First-principles data

LAK on r²SCAN geometries run on InGaZnO4 in a low-density amorphous state at 4.75 g/cm³, Ga atom (bonded to 4 O; 3.28 Å from the defect) at interstitial H (charge +1; as a hydroxyl; nearest metals Ga at 2.4 Å, In at 2.7 Å, Ga at 3.3 Å, Zn at 3.5 Å and Ga at 3.7 Å) (remark: such values missed their lab check; a learned potential made the glass) finished: quadrupole coupling C_Q of ⁷¹Ga = -8.6 MHz